Simulation summary

When KNaPdTe2 (space group Cmc21) (no spin) is calculated with r2SCAN, the density is 4.37 g/cm³ and the cohesive energy is 2.94 eV/atom.
We ran r²SCAN+rVV10 on TaSiTe (space group P4/nmm) and found that its width of the hyperbolic range of photon energy is 0.00 eV, its chroma C* is 9, its lightness L* is 67, its redness a* is 3, its yellowness b* is -9 and its least plasma energy over polarisations is 1.77 eV.
We ran HSE06 on PbPtSe2 (space group P-3m1) and found that its density is 8.93 g/cm³.
We ran PBEsol on Mg₂B (space group Pnma) and found that its formation energy is 0.4 eV/atom.